Calculated properties

Task: estimate the PBEsol result for Ir6Zn3ZrAl2 (Immm).
Answer: bulk modulus K 237 GPa

Task: estimate the PBEsol result for ZrNbMoP3 (R3).
Answer: bulk modulus K 188 GPa

Q: What does MACE-MPA-0 (machine-learned potential) give for CaMgCd2O4 (Cmmm)?
A: The bulk modulus K is 121 GPa.

Q: What does PBEsol give for Rb2SBr4 (I4/mmm)?
A: The bulk modulus K is 10 GPa.

Q: What does PBEsol give for MgYScPd2 (I-4m2)?
A: The bulk modulus K is 87 GPa.

Q: What does PET-OMAD-S (machine-learned potential) give for Li2PdGa (F-43m)?
A: The bulk modulus K is 73 GPa.

Task: estimate the HSE06 result for W3Ta4Mo5 (Imm2).
Answer: bulk modulus K 272 GPa

Task: estimate the PET-MAD-S 1.6 (machine-learned potential) result for Ca2Ag5AuGa4 (Immm).
Answer: bulk modulus K 76 GPa

Q: What does HSE06 give for ZnAl3 (P-6m2)?
A: The bulk modulus K is 74 GPa.

Task: estimate the PBEsol result for LaMnAsO6 (P312).
Answer: bulk modulus K 161 GPa

Task: estimate the PBEsol result for MgScIrPt (F-43m).
Answer: bulk modulus K 157 GPa

Task: estimate the PBEsol result for La2PdCu (Amm2).
Answer: bulk modulus K 61 GPa